With harmonic transition-state theory on rev-vdW-DF2, we obtain for the reaction AlH2(EtCp)* → AlH2* + (EtCp)* on Al/Co-terminated CoAl(110) (remark: this method missed its lab check on barriers; an adsorbate's ring lies on the surface, and has nearly left its metal; the saddle has no imaginary mode on a rigid slab) a log10 of the forward rate coefficient in s⁻¹ at 200 °C of 6.7, a log10 of the forward rate coefficient in s⁻¹ at 300 °C of 7.8 and a log10 of the forward rate coefficient in s⁻¹ at 400 °C of 8.7.
With harmonic transition-state theory on RPBE//rev-vdW-DF2, we obtain for the reaction Ru(CH3)Cp(CO)2* → RuCp(CO)2* + CH3* on Ru(0001) precovered with 1.9 (Cp) per nm² (1.59 nm² surface supercell) (remark: may be too fast, as any rise to the separated fragments isn't counted; the reactant is unbound in this method, so this means little) a log10 of the forward rate coefficient in s⁻¹ at 200 °C of 6.9, a log10 of the forward rate coefficient in s⁻¹ at 300 °C of 7.9 and a log10 of the forward rate coefficient in s⁻¹ at 400 °C of 8.7.
With harmonic transition-state theory on optB88-vdW//rev-vdW-DF2, we obtain for RhF6* dissociation to RhF5* and F* on the Al/Rh-terminated RhAl(110) surface with 15.8 preadsorbed Rh atoms per nm² (1.01 nm² surface supercell) (remark: the same calculation in rev-vdW-DF2 missed its lab check on clean surfaces' barriers; the surface itself rearranges; the program warned about an electronic state; may be too fast, as any rise to the separated fragments isn't counted) a log10 of the forward rate coefficient in s⁻¹ at 200 °C of 9.7, a log10 of the forward rate coefficient in s⁻¹ at 300 °C of 10.2 and a log10 of the forward rate coefficient in s⁻¹ at 400 °C of 10.6.
Calculations on the reaction Ni(tmeda)Cl* + AlH(CH3)2Cl* → NiH(tmeda)Cl* + Al(CH3)2Cl* on Al-terminated NiAl(100) (tmeda: tetramethylethylenediamine) with harmonic transition-state theory on r2SCAN+rVV10//rev-vdW-DF2 (remark: the same calculation in rev-vdW-DF2 missed its lab check on barriers; a bond is so stretched that an adsorbate may be little more than its pieces; the barrier may be far too high, as the path may not begin at the reactant's lowest pose; no saddle, as the path falls straight to the products) yield a log10(kf/s⁻¹) at 200 °C, per site at unit coverages of 9.3, a log10(kf/s⁻¹) at 300 °C, per site at unit coverages of 9.7 and a log10(kf/s⁻¹) at 400 °C, per site at unit coverages of 10.0.
Calculations on the reaction Ni(CH3CH(CH3)NCHCHNC(CH3)CH3)(iPr-dad)* → Ni(iPr-dad)* + CH3CH(CH3)NCHCHNC(CH3)CH3* on Ni(111) (iPr-dad: 1,4-diisopropyl-1,4-diazabutadiene) with harmonic transition-state theory on RPBE//rev-vdW-DF2 (remark: close to its periodic image, so may depend on the cell's size; the saddle has no imaginary mode on a rigid slab) yield a log10 of the forward rate coefficient in s⁻¹ at 200 °C of 2.4, a log10 of the forward rate coefficient in s⁻¹ at 300 °C of 4.3 and a log10 of the forward rate coefficient in s⁻¹ at 400 °C of 5.6.
With harmonic transition-state theory on RPBE//rev-vdW-DF2, we obtain for the conversion of adsorbed IrF6 and adsorbed boron into adsorbed IrF5 and adsorbed BF on Ir(100) a log10(kf/s⁻¹) at 200 °C, per site at unit coverages of 4.8, a log10(kf/s⁻¹) at 300 °C, per site at unit coverages of 6.1, a log10(kf/s⁻¹) at 400 °C, per site at unit coverages of 7.0 and a log10 of the reverse rate coefficient in s⁻¹ per surface site at 300 °C, for unit coverages of the reacting species of -16.7.
Calculations on the reaction iPr-amd* → CH3CH(CH2)NC(CH3)NCH(CH3)CH3* + H* on Ni/Si-terminated NiSi(010) (axes b < a < c) (iPr-amd: N,N'-diisopropylacetamidinate) with harmonic transition-state theory on optB88-vdW//rev-vdW-DF2 (remark: the same calculation in rev-vdW-DF2 missed its lab check on barriers) yield a log10 of the forward rate coefficient in s⁻¹ at 200 °C of 2.1, a log10 of the forward rate coefficient in s⁻¹ at 300 °C of 3.8, a log10 of the forward rate coefficient in s⁻¹ at 400 °C of 5.1 and a log10 of the reverse rate coefficient in s⁻¹ per surface site at 300 °C, for unit coverages of the reacting species of -0.3.
Calculations on H transfer to the surface, SiH3OC(CF3)(CHC(CF3)(O))* → SiH2OC(CF3)(CHC(CF3)(O))* + H*, on Rh(100) with harmonic transition-state theory on rev-vdW-DF2 (remark: this method missed its lab check on barriers; it probably has a faster way to split; the saddle is mainly another motion than the bond's breaking) yield a log10 of the forward rate coefficient in s⁻¹ at 200 °C of 12.1, a log10 of the forward rate coefficient in s⁻¹ at 300 °C of 12.3, a log10 of the forward rate coefficient in s⁻¹ at 400 °C of 12.4, a log10 of the reverse rate coefficient in s⁻¹ per surface site at 300 °C, for unit coverages of the reacting species of 1.8 and a log10 of the fraction of gas-phase collisions with the surface that lead to reaction at 300 °C of 0.0.
With harmonic transition-state theory on r2SCAN+rVV10//rev-vdW-DF2, we obtain for the reaction CoH(PF3)4* + H* → Co(PF3)4* + H2* on the Co/Si-terminated CoSi2(110) surface (remark: the same calculation in rev-vdW-DF2 missed its lab check on barriers) a log10(kf/s⁻¹) at 200 °C, per site at unit coverages of 4.6, a log10(kf/s⁻¹) at 300 °C, per site at unit coverages of 6.2, a log10(kf/s⁻¹) at 400 °C, per site at unit coverages of 7.4 and a log10 of the reverse rate coefficient in s⁻¹ per surface site at 300 °C, for unit coverages of the reacting species of 10.9.
Calculations on SiH2I* ⟶ SiH2* + I* on the Si-terminated ZrSi2(021) surface (c < a < b) with harmonic transition-state theory on r2SCAN+rVV10//rev-vdW-DF2 (remark: the same calculation in rev-vdW-DF2 missed its lab check on barriers; a pose with a barely broken bond is lower) yield a log10 of the forward rate coefficient in s⁻¹ at 200 °C of 11.1, a log10 of the forward rate coefficient in s⁻¹ at 300 °C of 11.5 and a log10 of the forward rate coefficient in s⁻¹ at 400 °C of 11.8.
With harmonic transition-state theory on r2SCAN+rVV10//rev-vdW-DF2, we obtain for the reaction Si2Cl6* → 2 SiCl3* on Si-terminated TaSi2(10-12) precovered with 6.5 CH3 per nm² (1.53 nm² surface supercell) (remark: the same calculation in rev-vdW-DF2 missed its lab check on clean surfaces' barriers; the surface itself rearranges; the barrier may be too low, as DFT didn't follow the whole path; may be too fast, as any rise to the separated fragments isn't counted) a log10 of the forward rate coefficient in s⁻¹ at 200 °C of -11.5, a log10 of the forward rate coefficient in s⁻¹ at 300 °C of -7.0, a log10 of the forward rate coefficient in s⁻¹ at 400 °C of -3.8 and a log10(sr) at 300 °C, with sr the reactive sticking coefficient without blocking by the layer of -19.4.
Calculations on the reaction H2* → 2 H* on Si-terminated IrSi(011) (axes b < a < c) precovered with 12.7 H per nm² (1.57 nm² surface supercell) with harmonic transition-state theory on rev-vdW-DF2 (remark: this method missed its lab check on clean surfaces' barriers; DFT didn't follow the whole path) yield a log10 of the forward rate coefficient in s⁻¹ at 200 °C of 9.3, a log10 of the forward rate coefficient in s⁻¹ at 300 °C of 9.6, a log10 of the forward rate coefficient in s⁻¹ at 400 °C of 9.8, a log10 of the reverse rate coefficient in s⁻¹ per surface site at 300 °C, for unit coverages of the reacting species of 9.3 and a log10(sr) at 300 °C, with sr the reactive sticking coefficient without blocking by the layer of -1.8.